[r2SCAN+rVV10 with HSE06 band edges] CdGa4Sb4Se (space group R3m), F on Se's site: (+1/−1) charge transition level above the VBM = 0.37 eV, (+1/−1) charge transition level below the CBM = 0.43 eV
[DD-RSH-CAM] Mg3Cs4H10 (space group Cmce), point defect K_Cs, frac. coords [0, 0.05, 0.36], Wyckoff symbol 8f (remark: further charges may be stable): (+2/0) charge transition level above the VBM = 2.10 eV, (+2/0) charge transition level below the CBM = 3.55 eV
[r2SCAN with HSE06 band edges] Sn2Ba3 (space group P43212), point defect Ga_Sn: (+1/0) charge transition level above the VBM = 0.28 eV, (+1/0) charge transition level below the CBM = 0.47 eV, (0/−1) charge transition level above the VBM = 0.45 eV, (0/−1) charge transition level below the CBM = 0.30 eV
[r2SCAN with HSE06 band edges] PdZnLa2O6 (space group P21/c), point defect V_O, crystallographic site 4e, x/a = 0.34, y/b = 0.21, z/c = 0.05 (remark: further charges may be stable): (+1/0) charge transition level above the VBM = 1.66 eV, (+1/0) charge transition level below the CBM = 1.28 eV
[HSE06] Ca2Sb2S5 (space group P21/c), point defect V_S, crystallographic site 4e, x/a = 0.5, y/b = 0.01, z/c = 0.65 (remark: further charges may be stable): (+2/0) charge transition level above the VBM = 0.87 eV, (+2/0) charge transition level below the CBM = 1.27 eV
[HSE06] ZB GaAs, Ga_As–Cu_Ga pair (remark: Cu_Ga–Ga_As can rearrange into a lower defect): (0/−1) charge transition level above the VBM = 0.46 eV, (0/−1) charge transition level below the CBM = 0.88 eV, (−1/−2) charge transition level above the VBM = 0.62 eV, (−1/−2) charge transition level below the CBM = 0.73 eV
[HSE06] Ba2Si5N8 (space group Pmn21), point defect N_i: (+1/0) charge transition level above the VBM = 0.93 eV, (+1/0) charge transition level below the CBM = 3.20 eV, (0/−1) charge transition level above the VBM = 2.08 eV, (0/−1) charge transition level below the CBM = 2.05 eV, (−1/−3) charge transition level above the VBM = 3.44 eV, (−1/−3) charge transition level below the CBM = 0.69 eV
[HSE06] Zn3BeSe4 (space group P-43m), Zn on Se's site: (+2/+1) charge transition level above the VBM = 1.45 eV, (+2/+1) charge transition level below the CBM = 1.53 eV, (+1/0) charge transition level above the VBM = 1.64 eV, (+1/0) charge transition level below the CBM = 1.35 eV, (0/−1) charge transition level above the VBM = 2.36 eV, (0/−1) charge transition level below the CBM = 0.62 eV
[r2SCAN with HSE06 band edges] TaAgS3 (space group Cmcm), point defect Ag_i: (+1/0) charge transition level above the VBM = 0.36 eV, (+1/0) charge transition level below the CBM = 0.03 eV
[HSE06] cubic Sc2O3, V_O–V_O pair (remark: at or just beyond a band edge in HSE06): (−1/−2) charge transition level above the VBM = 5.71 eV, (−1/−2) charge transition level below the CBM = -0.01 eV
[DD-RSH-CAM] Ag2MgGeO4 (space group I-4), Ag vacancy, site 2c at 0 0.5 0.25 (remark: further charges may be stable): (0/−1) charge transition level above the VBM = 1.19 eV, (0/−1) charge transition level below the CBM = 2.21 eV
[PBE0] baddeleyite-type HfO2, Li_i–Si_Hf pair: (+1/−1) charge transition level above the VBM = 4.95 eV